TaAl(1 1 0) slab [I4$_{1}$/amd, No. 141], 11.1 Å thick film by HSE03 => density of states within about 0.2 eV of the Fermi level 0.534 states/eV per atom
La$_{2}$AgCu(0 1 0) slab [Pmn2$_{1}$, No. 31], 22.4 Å thick film by HSE12 => density of states within about 0.2 eV of the Fermi level 0.554 states/eV per atom
Cr3Fe3GeAs2 [P-62m], (10-10) surface, 10.2 Å film by HSE06 => density of states within about 0.2 eV of the Fermi level 0.236 states/eV per atom, spin polarisation near the Fermi level 0.82 %, largest spin moment on one atom 3.489 μB
Zr$_{3}$Zn$_{4}$In$_{2}$ [C2/m, No. 12] by PBEsol => density of states within about 0.2 eV of the Fermi level 0.452 states/eV per atom, shear modulus (Hill average) 72.11 GPa, Young's modulus (Hill average) 177.7 GPa, Poisson's ratio (Hill average) 0.232, longitudinal speed of sound in a polycrystal 5.164 km/s, transverse speed of sound in a polycrystal 3.050 km/s
Ag$_{2}$Te$_{3}$(0 0 1) slab [Immm, No. 71], 5.0 Å thick film by r2SCAN => density of states within about 0.2 eV of the Fermi level 0.780 states/eV per atom
PtAu$_{3}$(11$\bar{2}$0) slab [R$\bar{3}$m, No. 166], 8.5 Å thick film by r2SCAN+SOC (remark: doubtful) => density of states within about 0.2 eV of the Fermi level 0.469 states/eV per atom
ScCr$_{6}$Ge$_{6}$(10$\bar{1}$1) slab [P6/mmm, No. 191], 7.6 Å thick film by r2SCAN (remark: doubtful: the cells may be in different spin or electronic states, so their differences needn't come from the stated change) => density of states within about 0.2 eV of the Fermi level 0.568 states/eV per atom
MgScPt(10$\bar{1}$0) slab [P$\bar{6}$2m, No. 189], 18.4 Å thick film by N12 => density of states within about 0.2 eV of the Fermi level 0.801 states/eV per atom